GaN / DD-RSH-CAM with spin-orbit coupling / theoretical Eg^dir − Eg (DD-RSH-CAM): 0.00 eV
AlBBeO7Y2 in P21 / DD-RSH-CAM with spin-orbit coupling / theoretical Eg^dir − Eg (DD-RSH-CAM): 0.08 eV
InLiS2 in Pna21 / DD-RSH-CAM with spin-orbit coupling / theoretical Eg^dir − Eg (DD-RSH-CAM): 0.00 eV
Ga2SiS in I-42d / DD-RSH-CAM with spin-orbit coupling / theoretical Eg^dir − Eg (DD-RSH-CAM): 0.19 eV